Computed values

| Crystal | Space group | Functional | Interband ε2 (0.5 eV) | Interband ε2 (0.75 eV) | Interband ε2 (1 eV) | Interband ε2 (1.25 eV) | Interband ε2 (1.5 eV) | Interband ε2 (2 eV) |
|---|---|---|---|---|---|---|---|---|
| Ag$_{6}$Al$_{5}$ | P1, no. 1 | r²SCAN | 162 | 91 | 61 | 42 | 30 | 18 |